Task: estimate the HSE06 result for F on S's site in free-standing monolayer GaS (remark: such values missed their lab check).
Answer: transition level above valence band (+1/0) 1.80 eV, transition level below conduction band (+1/0) 1.44 eV, transition level relative to the vacuum level (+1/0) -4.98 eV, transition level above valence band (0/-1) 2.28 eV, transition level below conduction band (0/-1) 0.96 eV and transition level relative to the vacuum level (0/-1) -4.49 eV